We ran rev-vdW-DF2//r2SCAN+rVV10 on N-covered Rh(100) at a coverage of 7.0 N atoms/nm², starting from the clean surface (1.15 nm^2 surface supercell) (remark: r2SCAN+rVV10 missed its lab check on level shifts; r2SCAN+rVV10's magnetism here may be an artefact) and found that its work function Φ is 5.59 eV and its ΔΦ relative to the unmodified surface is 0.21 eV.